r2SCAN, fully quasi-harmonic run on BiIO2Sr (space group Cmcm, no. 63) finished: α_V/3 at 300 K (r2SCAN, full QHA) = 20.0 10⁻⁶/K
r2SCAN meta-GGA run on trigonal yttrium oxyfluoride finished: theoretical Kane energy parameter of the lowest vertical band-to-band transition = 0.14 eV
r2SCAN meta-GGA run on CsNa2O4Ta (space group P3_121, no. 152) finished: theoretical bandgap = 4.30 eV
r2SCAN meta-GGA run on BaNRhRu (space group Pmmm, no. 47) finished: theoretical bandgap = 0.00 eV
r2SCAN, averaged at 300 K run on silicon disulfide (space group P-4m2, no. 115) finished: mean hole effective mass m_h* = 0.97 m_e
r2SCAN meta-GGA run on TaCuB4 (space group Amm2) finished: enthalpy of formation = -0.27 eV/atom
r2SCAN, for one domain at 0 K run on CsMoNbO6 (space group Ima2, no. 46) finished: unsigned longitudinal piezoelectric modulus d in the c direction = 26.3 pC/N
a thermal average over PBEsol's bands (fitted to HSE06's, with spin-orbit coupling) run on Cs2HgO2 (space group I4/mmm, no. 139), carriers: electrons finished: n-type conductivity effective mass from HSE06 bands = 1.019 m_e
r2SCAN meta-GGA run on K2Li3Sb (space group P3m1, no. 156) finished: magnetic moment per atom = 0.04 Bohr magnetons per atom
r2SCAN meta-GGA run on CrSeBr (space group P42/mmc) finished: volumetric mass density = 4.92 g/cc, energy relative to the most stable decomposition products = 28 meV per atom, cohesive energy per atom = 3.38 eV/atom
r2SCAN meta-GGA run on OsSc3Te2Y3 (space group P-62m, no. 189) finished: RMS Fermi velocity v_F,rms = 1.82 10⁵ m/s, largest plasma frequency divided by the smallest = 1.51
r2SCAN meta-GGA run on AsRuV (space group Pnma, no. 62) finished: volumetric mass density = 8.60 g/cc, energy relative to the most stable decomposition products = 18 meV per atom, cohesive energy per atom = 5.06 eV/atom, DOS at the Fermi level = 0.14 per eV per atom
r2SCAN meta-GGA run on NaPb7S8 (space group P4/mmm, no. 123) finished: volume = 25.7 A^3/atom
r2SCAN meta-GGA run on B3F12Li2Na (space group Cmcm, no. 63) finished: volumetric mass density = 2.51 g/cc, energy relative to the most stable decomposition products = 10 meV per atom, cohesive energy per atom = 5.02 eV/atom
r2SCAN+rVV10 run on ordered NaBr0.5Cl2.5 (space group C2/m, no. 12) finished: theoretical smallest direct gap = 2.06 eV
r2SCAN, harmonic run on MgP4Zr3 (space group Pm-3m, no. 221), at: R finished: lowest zone-centre optical mode frequency calculated with r2SCAN (negative if imaginary) = 106 1/cm, highest zone-centre mode frequency from r²SCAN, neglecting LO–TO splitting = 329 1/cm, ω_min at cell-doubling q-points (r2SCAN, negative if imaginary) = 77 1/cm, most negative vibrational frequency with the r2SCAN meta-GGA (0 if all frequencies are real) = 0 1/cm, maximum phonon wavenumber at the r2SCAN level = 370 1/cm, average phonon frequency (r2SCAN) = 222 1/cm
r2SCAN meta-GGA run on Bi3Se4Te2Tl3 (space group P-3m1, no. 164) finished: volume = 31.9 A^3/atom
r2SCAN+rVV10 run on HgCdAsBr (space group Pmma) finished: enthalpy of formation = -0.42 eV/atom
G₀W₀@r2SCAN (with r2SCAN's spin-orbit coupling added) run on GaPSi2 (space group Pmm2, no. 25) finished: theoretical direct QP gap (G₀W₀+SOC) = 1.59 eV, theoretical G0W0+SOC direct–fundamental gap difference = 0.05 eV
r2SCAN+U run on lithium hexafluoroferrate (space group C2, no. 5) finished: magnetic moment per atom = 0.00 Bohr magnetons per atom
phonons alone in r2SCAN, at 300 K run on K2Cd2GeAs (space group P4mm) finished: r2SCAN electron mean free path at 300 K = 14.8 nm
r2SCAN meta-GGA run on GaNiSc2 (space group Fm-3m, no. 225) finished: enthalpy of formation = -0.55 eV/atom
GGA-PBEsol run on Ge3InSi6 (space group I-4m2, no. 119) finished: enthalpy of formation = 0.06 eV/atom
r2SCAN meta-GGA run on lanthanum fluoride (space group P6_3/mmc, no. 194) finished: enthalpy of formation = -4.49 eV/atom [experiment: LaF3 (P-3c1): formation enthalpy -1761 kJ/mol (298 K)]
an independent-particle absorption spectrum (r2SCAN, shifted to HSE06's gap) run on Ba3BeO3Te (space group P6_3/mmc, no. 194) finished: refractive-index anisotropy at 589 nm = 0.081, n at 589 nm = 2.06, theoretical absorption onset relative to the band gap = 0.10 eV
HSE06 hybrid DFT run on NiP4Si5 (space group I-4, no. 82) finished: theoretical bandgap = 0.74 eV
G0W0 with spin-orbit coupling run on Li2SnGeS4 (space group C2) finished: theoretical bandgap = 2.91 eV
HSE06 hybrid DFT run on samarium vanadate (space group I4_1/a, no. 88) (remark: 4f levels left out) finished: theoretical smallest direct gap = 4.55 eV
HSE06 hybrid DFT run on corundum-type indium sulfide finished: magnetic moment per atom = 0.00 Bohr magnetons per atom
r2SCAN+D4 run on LaIO4 (space group Pc) finished: low-frequency dielectric constant = 23.6
HSE06 hybrid DFT run on Ga2MgN2 (space group P6_3/mmc, no. 194) finished: theoretical smallest direct gap = 2.80 eV, volumetric mass density = 5.49 g/cc, energy relative to the most stable decomposition products = -2 meV per atom
HSE06 hybrid DFT run on F6K2Se (space group P-3m1, no. 164) finished: theoretical smallest direct gap = 5.74 eV